Simulation summary

* germanium-I: LDA Poisson's ratio (Hill average) 0.197, Vickers hardness (empirical estimate) 8.310 GPa, longitudinal speed of sound in a polycrystal 5.143 km/s, transverse speed of sound in a polycrystal 3.158 km/s, elastic Debye temperature 371.1 K; vs measured: Poisson's ratio = 0.26 (diamond, 300 K), Knoop hardness = 750 kgf/mm², longitudinal speed of sound = 5.18 km/s (293 K), transverse speed of sound = 3.1 km/s (293 K), Debye temperature = 360 K (diamond type)
* Cl6Cs2GaLi (Fm-3m, cubic): PBEsol Poisson's ratio (Hill average) 0.275, longitudinal speed of sound in a polycrystal 3.456 km/s, transverse speed of sound in a polycrystal 1.926 km/s, elastic Debye temperature 217.8 K
* cubic perovskite lead metastannate: PBE Poisson's ratio (Hill average) 0.269, longitudinal speed of sound in a polycrystal 5.369 km/s, transverse speed of sound in a polycrystal 3.020 km/s, elastic Debye temperature 415.8 K
* thallium bromide (Fm-3m, cubic), lattice parameters set to TlI values: PBE Poisson's ratio (Hill average) 0.248, longitudinal speed of sound in a polycrystal 1.569 km/s, transverse speed of sound in a polycrystal 0.909 km/s, elastic Debye temperature 84.49 K; vs measured: unstrained TlBr (CsCl type, Pm-3m): Poisson's ratio = 0.323 (single crystal, 298 K, Hill average of single-crystal constants, ultrasonic pulse), longitudinal speed of sound = 2.133 km/s (single crystal, 293 K, Hill average of single-crystal constants, ultrasonic pulse), transverse speed of sound = 1.096 km/s (single crystal, 298 K, Hill average of single-crystal constants, ultrasonic pulse); unstrained TlBr (Pm-3m): Debye temperature = 115 K